BBaBiO₄ in C2/m by r2SCAN shifted to the HSE06 gap => refractive index at 589 nm (nearly perpendicular to the bc plane) 1.95, refractive index at 589 nm (at 5° from c) 2.02, refractive index at 589 nm (along b) 2.05
K₂O₁₂PbTe₃ in R3̄m by r2SCAN shifted to the HSE06 gap => refractive index at 589 nm (across c) 1.93, refractive index at 589 nm (along c) 1.92
CaMo₂O₆Y in Pm by r2SCAN+U shifted to the HSE06 gap => refractive index at 589 nm (at 10° from c) 1.98, refractive index at 589 nm (along b) 2.23, refractive index at 589 nm (nearly perpendicular to the bc plane) 2.66
CaCl₄CsLi in P2₁/m by r2SCAN+rVV10 shifted to the HSE06 gap => refractive index at 589 nm (along b) 1.67, refractive index at 589 nm (at 18° from a) 1.68, refractive index at 589 nm (at 37° from c) 1.70
K₂SrTe₄Zr in P2/m by r2SCAN+rVV10 shifted to the HSE06 gap => refractive index at 589 nm (at 30° from c) 3.20, refractive index at 589 nm (along b) 3.90, refractive index at 589 nm (at 13° from a) 4.05
C₁₆H₁₆CdO₁₀S in C2 by r2SCAN+rVV10 shifted to the HSE06 gap => refractive index at 589 nm (at 10° from c) 1.75, refractive index at 589 nm (along b) 1.75, refractive index at 589 nm (at 11° from a) 1.86
CsLiPaS₃ in Cmcm by r2SCAN+rVV10 shifted to the HSE06 gap => refractive index at 589 nm (along a) 2.27, refractive index at 589 nm (along b) 2.08, refractive index at 589 nm (along c) 2.22
NpSnCl6 in R-3 by r2SCAN+rVV10 shifted to the HSE06 gap => refractive index at 589 nm (across c) 2.16, refractive index at 589 nm (along c) 2.20
K₂P₂S₆ in Immm by r2SCAN+rVV10 shifted to the HSE06 gap => refractive index at 589 nm (along a) 2.30, refractive index at 589 nm (along b) 2.05, refractive index at 589 nm (along c) 2.27
AuCl₆CuK₂ in I4/mmm by r2SCAN+rVV10 shifted to the HSE06 gap => refractive index at 589 nm (across c) 0.75, refractive index at 589 nm (along c) 2.34
C₁₁H₂₁AlO₆ in P1̄ by r2SCAN+rVV10 shifted to the HSE06 gap => refractive index at 589 nm (at 42° from c) 1.52, refractive index at 589 nm (at 37° from a) 1.56, refractive index at 589 nm (at 37° from b) 1.57
As₄AtO₆Rb in P6/mmm by r2SCAN+rVV10 shifted to the HSE06 gap => refractive index at 589 nm (across c) 2.29, refractive index at 589 nm (along c) 2.08